With PBEsol, we obtain for the (001) Nb3CN2 surface (No. 71) (18.8 Å thick film) a WF of 3.51 eV. Calculations on Mg2CaS3 (No. 164) with r2SCAN yield an electron effective mass of 0.49 mₑ. Calculations on CuAg3 (No. 129) with r2SCAN yield a DOS near E_F (about ±0.4 eV) of 0.281 states/eV per atom. Calculations on Cd_V in CaV2O6 (calcium metavanadate) (No. 12) (sublattice concentration 1/6) with HSE06 yield a calculated ε(lowest unoccupied) − ε(highest occupied) of 0.606 eV, a net μ_spin per cell of 3 μB and a largest local magnetic moment (spin contribution) of 1.112 μB. Calculations on ZnNi6Ta (No. 187) with HSE12 (remark: doubtful: the average over energy may be far from the value at the Fermi level itself, and can even change the other way) yield a DOS near E_F (about ±0.4 eV) of 0.256 states/eV per atom. With LDA, we obtain for neutral V_I (site 2 of 3) in AgNa4I5 (No. 166) (supercell size: 30 atoms) (remark: doubtful: the moment doesn't fit the electron count, so bands are partly filled on this k-mesh) a calculated largest gap near E_F of 1.655 eV and a calculated ε(lowest unoccupied) − ε(highest occupied) of 0.000 eV. Calculations on PbLa2Ge2 (No. 127) with PET-MAD-S 1.6 (machine-learned potential) yield a volume per atom of 27.0 Å³ per atom. With PBEsol, we obtain for Zn_Al (site 1 of 2) in AlRbS2 (No. 5) (doped with 12.5% zinc) a net μ_spin per cell of 0.952 μB and a largest local magnetic moment (spin contribution) of 0.101 μB. Calculations on La2PtAl6Si4 (R-3m) with mBEEF yield a DOS near E_F (about ±0.4 eV) of 0.271 states/eV per atom. Calculations on the (110) surface of Ca2CdSb2 (Pnma) (7.7 Å film) with AM05 yield a calculated minimum direct energy gap of 0.601 eV. With SevenNet-0 (machine-learned potential), we obtain for GaNiPdTi (No. 216) a C11 of 136.5 GPa, a C12 of 157.3 GPa and a C44 of 30.40 GPa. Calculations on the (110) Ni2RhSc3 surface (No. 123) (4.4 Å thick film) with HSE06 (remark: doubtful) yield a DOS near E_F (about ±0.2 eV) of 0.517 states/eV per atom. Calculations on Cd2BeSeTe2 (No. 119) with PET-OMat-S (machine-learned potential) yield a volume per atom of 29.3 Å³ per atom. Calculations on the (001) BiGaSr4 surface (No. 15) (12.3 Å thick film) with HSE12 yield a calculated VBM–CBM gap of 0.26 eV. Calculations on WC-type niobium(III) nitride (No. 187) with LDA yield a DOS near E_F (about ±0.4 eV) of 0.158 states/eV per atom. Calculations on the (11-20) surface of InGa3BP5 (R3m) (7.6 Å film) with PBEsol yield a surface energy γ of 0.58 J/m2. With r²SCAN+D3(BJ), we obtain for a free-standing 2D crystal of RuLi2Br6 (No. 162) (1L nanosheet) a heat of formation of -1.11 eV/atom. Calculations on Mn substituting for Mo in TiNbMo (P3m1) (1 in 9) with HSE06 (remark: doubtful: it includes the strain energy of another functional's geometry) yield an energy of substitution of 1.85 eV. With PET-OMat-S+D3(BJ) (machine-learned potential), we obtain for Ge_Sn in SnPbMgS3 (No. 156) (sublattice concentration 1/4) an energy of substitution of 0.52 eV. With rMS-RPBEl, we obtain for the (11-20) surface of SnHgS2 (R-3m) (7.3 Å film) a conduction band minimum below the vacuum level of 3.79 eV. Calculations on N substituting for O in a sheet of SnO (5.56% N) with PBEsol yield a WF of 4.99 eV. With r2SCAN, we obtain for neutral V_O (next to 2 Ge and 1 Sn) in SnGe2SiO8 (No. 65) (supercell size: 24 atoms, reference: pure elements) a formation energy of 4.42 eV. Calculations on the (001) MoZr2Si6 surface (No. 21) (13.4 Å thick film) with LDA yield a DOS near E_F (about ±0.2 eV) of 0.438 states/eV per atom. With MACE-MPA-0 (machine-learned potential), we obtain for Cu5Sc6Mg (No. 65) a heat of formation of -0.21 eV/atom.